Computed values

With HSE06, we obtain for the Zr_{Si}–N_{O} pair in quartz (silicon dioxide) in P3221 (charge +2, spin 1/2, about C1 symmetry, nucleus: Zr with 6 O at 1.87 to 2.89 Å and 1 N at 2.17 Å, part of the defect, 2.17 Å from the atom with the most spin) (remark: the isotropic part is numerically unsure by about 3 MHz; the isotropic part lacks core polarization) a smallest-magnitude principal value of the ⁹¹Zr hyperfine tensor of 13.2 MHz, a zirconium-91 principal hyperfine coupling (intermediate in magnitude) of 18.6 MHz and a ⁹¹Zr hyperfine interaction tensor eigenvalue of greatest magnitude of 19.6 MHz.